tetragonal Ni5PtBe4 (P4/nmm, No. 129), (001)-oriented surface, ISPIN = 1 by DFT-PBE -> E_vac − EF 5.5 eV
rhombohedral KTiS2 (R-3m, No. 166), (10-14)-oriented surface by DFT-PBE -> E_vac − EF 2.8 eV
hexagonal PaB2 (P6/mmm, No. 191), (11-20)-oriented surface by DFT-PBE -> E_vac − EF 3.3 eV
tetragonal ScCu3 (I4/mmm, No. 139), (100)-oriented surface by DFT-r2SCAN -> E_vac − EF 3.7 eV
Hf2SnN MAX phase (P63/mmc, No. 194), (10-12)-oriented surface by DFT-r2SCAN -> E_vac − EF 3.9 eV
tetragonal HfPS (P4/nmm, No. 129), (001)-oriented surface by DFT-r2SCAN -> E_vac − EF 4.4 eV
rhombohedral LiY2Rh3 (R-3m, No. 166), (01-12)-oriented surface by DFT-r2SCAN -> E_vac − EF 3.2 eV
L12 TiIr3 (Pm-3m), (111) surface by DFT-PBE -> E_vac − EF 5.0 eV
tetragonal CaLa4N4H (I4/m, No. 87), (001)-oriented surface by r2SCAN+rVV10 -> E_vac − EF 2.4 eV
rhombohedral BaThIr7 (R-3m, No. 166), (0001)-oriented surface by DFT-PBE -> E_vac − EF 2.2 eV
tetragonal ThSiTe (P4/nmm, No. 129), (001)-oriented surface by r2SCAN+rVV10 -> E_vac − EF 4.8 eV
B2 CoAl (Pm-3m), (110) surface, no spin by DFT-PBE -> E_vac − EF 4.8 eV
antiperovskite Ba3SnO, (110)-oriented surface by r2SCAN+rVV10 -> E_vac − EF 1.7 eV
Ra2Ba2Pd11Cd2 (R-3m), (0001) surface by DFT-r2SCAN -> E_vac − EF 1.7 eV
Pt2PdSi (I4/mcm), (110) surface by DFT-r2SCAN -> E_vac − EF 4.9 eV
tetragonal BaTcSi (P4/nmm, No. 129), (001)-oriented surface by DFT-PBE -> E_vac − EF 2.1 eV
Au2ZrGa (Fm-3m), (111) surface by DFT-r2SCAN -> E_vac − EF 4.9 eV
Ba2PtAg (P21/m), (101) surface by DFT-r2SCAN -> E_vac − EF 1.9 eV
tetragonal YTiSi (P4/nmm, No. 129), (001)-oriented surface by DFT-r2SCAN -> E_vac − EF 2.8 eV
BaAc3 (Pm-3m), (110) surface by DFT-PBE -> E_vac − EF 2.8 eV
monoclinic AcThB2C2 (C2/m, No. 12), (100)-oriented surface by DFT-r2SCAN -> E_vac − EF 2.8 eV
orthorhombic LaSn (Cmcm, No. 63), (111)-oriented surface by DFT-PBE -> E_vac − EF 3.5 eV
ThSbCl (P4/nmm), (001) surface, another cut by r2SCAN+D4 -> E_vac − EF 5.2 eV
monoclinic NbAs2 (C2/m, No. 12), (20-1)-oriented surface by r2SCAN+rVV10 -> E_vac − EF 5.0 eV
PrFeSi3 (I4mm), (100) surface, no spin by DFT-r2SCAN -> E_vac − EF 4.0 eV
tetragonal CsPt4Al4 (I4/m, No. 87), (100)-oriented surface by DFT-r2SCAN -> E_vac − EF 3.1 eV
orthorhombic ThSn2 (Cmcm, No. 63), (010)-oriented surface by DFT-PBE -> E_vac − EF 3.9 eV
tetragonal CaRuSiH (P4/nmm, No. 129), (103)-oriented surface by r2SCAN+rVV10 -> E_vac − EF 4.2 eV
orthorhombic La3Mg3Ni2Au (Pnma, No. 62), (110)-oriented surface, ISPIN = 1 by DFT-r2SCAN -> E_vac − EF 2.9 eV
CsCl-type MgPd (Pm-3m), (111) surface by DFT-r2SCAN -> E_vac − EF 4.0 eV
orthorhombic HfZr2 (Cmcm, No. 63), (310)-oriented surface by DFT-r2SCAN -> E_vac − EF 3.8 eV
hexagonal TiB2, (10-11)-oriented surface by DFT-r2SCAN -> E_vac − EF 4.5 eV [lab value: TiB2 (P6/mmm): work function = 3.95 eV (probably effective work function, thermionic emission)]